r2SCAN run on ZnBaP [C2/m] finished: D(E) averaged from about 0.2 eV below to about 0.2 eV above EF = 0.210 states/eV per atom
v2-sregTM run on InAgIrMg [F-43m] finished: D(E) averaged from about 0.2 eV below to about 0.2 eV above EF = 0.400 states/eV per atom, Fermi velocity averaged over the Fermi surface = 7.973 10⁵ m/s
LDA run on Al3RhIr2Hf3(10-10) surface [P-62m], 6.2 Å film finished: D(E) averaged from about 0.2 eV below to about 0.2 eV above EF = 0.774 states/eV per atom
HSE06 run on Cr8N [P42/mnm], (100) surface, 12.4 Å film finished: D(E) averaged from about 0.2 eV below to about 0.2 eV above EF = 0.576 states/eV per atom
rVV10 run on Pd2P [Fm-3m] finished: D(E) averaged from about 0.2 eV below to about 0.2 eV above EF = 0.701 states/eV per atom, Fermi velocity averaged over the Fermi surface = 5.534 10⁵ m/s
HSE06 run on Zn2Cu4Y3(010) surface [C2/m], 4.3 Å film finished: D(E) averaged from about 0.2 eV below to about 0.2 eV above EF = 0.568 states/eV per atom
LDA run on Sc3AgIn2 [P4/mmm] finished: D(E) averaged from about 0.2 eV below to about 0.2 eV above EF = 0.851 states/eV per atom
r2SCAN run on TiHf4C2N3(010) surface [Immm], 9.0 Å film finished: D(E) averaged from about 0.2 eV below to about 0.2 eV above EF = 0.231 states/eV per atom
HSE06 run on Zn2La3(101) surface [I4/mmm], 3.7 Å film finished: D(E) averaged from about 0.2 eV below to about 0.2 eV above EF = 1.222 states/eV per atom
r2SCAN run on NiSc2As(010) surface [Amm2], 3.7 Å film finished: D(E) averaged from about 0.2 eV below to about 0.2 eV above EF = 1.081 states/eV per atom
PBEsol run on CuTiGeSi [P4/nmm] finished: D(E) averaged from about 0.2 eV below to about 0.2 eV above EF = 0.503 states/eV per atom, G_VRH = 90.19 GPa, VRH Young's modulus = 222.8 GPa, elastic tensor component C11 = 241.7 GPa, elastic tensor component C12 = 114.2 GPa, elastic tensor component C13 = 88.09 GPa
r2SCAN+D3(BJ) run on ordered Hf0.25Zr0.5Ti0.25N(010) surface [C2/m], 4.7 Å film finished: D(E) averaged from about 0.2 eV below to about 0.2 eV above EF = 0.596 states/eV per atom